Simulation summary

## 3C-SiC [F-43m], Ag on Si's site, 3C polytype, charge -2, spin 1/2, about C3v symmetry, nucleus: Si with 4 C at 1.87 to 1.89 Å, 4.6 Å from the atom with the most spin, mean of 3 alike
HSE06 results
remark: the isotropic part lacks core polarization
smallest-magnitude principal value of the ²⁹Si hyperfine tensor: -1.92 MHz
²⁹Si principal hyperfine coupling constant (intermediate in magnitude): -2.02 MHz
²⁹Si HF tensor principal value A<sub>ii</sub> (largest in magnitude): -4.38 MHz

## diamond cubic Si, Sb<sub>Si</sub>-Te<sub>Si</sub> associate, charge 0, spin 1/2, about C3v symmetry, nucleus: Si with 4 Si at 2.35 to 2.36 Å, 3.87 Å from the atom with the most spin, mean of 3 alike
HSE06 results
remark: the cell is far too small for this state; the isotropic part lacks core polarization
smallest-magnitude principal value of the ²⁹Si hyperfine tensor: -8.02 MHz
²⁹Si principal hyperfine coupling constant (intermediate in magnitude): -8.13 MHz
²⁹Si HF tensor principal value A<sub>ii</sub> (largest in magnitude): -10.5 MHz